First-principles data

compound & space group & functional & average distance from Pt to its 8 nearest neighbors [Å] \\
\hline
Ti3RuPt2Fe3Al3 & Imm2 & GGA-PBEsol & 2.595 \\